DFT results

crystal & space group & method & result \\
\hline
C10H8Ag3ClN2O4S2 & C2/c & r2SCAN+rVV10 & nearest neighbours (C–H) 1.08 Å; nearest neighbours (C–N) 1.34 Å; nearest neighbours (O–Cl) 1.45 Å; nearest neighbours (C–S) 1.76 Å; nearest neighbours (Ag–N) 2.24 Å; nearest neighbours (Ag–S) 2.37 Å \\
CaCoSi2 & R-3m & r2SCAN meta-GGA & nearest neighbours (Co–Si) 2.31 Å; nearest neighbours (Ca–Si) 3.03 Å \\